Simulation summary

Calculations on the band of the O-H stretch of weakly hydrogen-bonded OH bonded to Si (the higher in wavenumber of 2 such; one mode per cell) at the reacting site before the step O-SiMe3* + Sn(NMe2)4 → O-Sn(NMe2)3* + SiMe3(NMe2) (earlier: SiMe3(NMe2) binds at O-H and loses NMe2 as HNMe2) on SiO2(101) (α-cristobalite, 4.9 single silanols/nm²) (computational cell 1.6 nm² in area) with GGA-PBEsol (remark: such values missed their lab check in r2SCAN+rVV10) yield a ν̃_harm of 3602 cm-1.